LDA run on hexagonal MnNiGe [P6₃/mmc], -3% biaxial strain in the (0001) plane finished: D(E) averaged from about 0.2 eV below to about 0.2 eV above EF = 0.601 states/eV per atom, spin polarisation near the Fermi level = -10.11 %, largest local magnetic moment (spin contribution) = 2.396 Bohr magnetons
SCAN run on NbWS4 [Cm] finished: D(E) averaged from about 0.2 eV below to about 0.2 eV above EF = 0.395 states/eV per atom
PW91 run on ZrW2Mo [P2/m], +1.5% shear strain between [001] and [010] finished: D(E) averaged from about 0.2 eV below to about 0.2 eV above EF = 0.775 states/eV per atom, Fermi-surface average of vF = 5.005 10⁵ m/s, E_strained − E_unstrained = 0.885 meV per atom, tangential stress = 1.105 GPa
WC run on ordered Mo₀.₆₂₅W₀.₃₇₅ [Im3̄m] finished: D(E) averaged from about 0.2 eV below to about 0.2 eV above EF = 0.570 states/eV per atom